Calculated properties

[binary-encounter-Bethe (BEB) theory on Hartree-Fock orbitals with an ωB97M-V threshold] gaseous SnCl3(NMe2), name: trichloro(dimethylamido)tin (remark: not checked against measurements): total ionisation cross section σ_ion for 70 eV electrons = 19.4 Å², total ionisation cross section σ_ion for 100 eV electrons = 18.7 Å², total ionisation cross section σ_ion for 200 eV electrons = 14.7 Å², total ionisation cross section σ_ion for 500 eV electrons = 8.49 Å², total ionisation cross section σ_ion for 1000 eV electrons = 5.11 Å²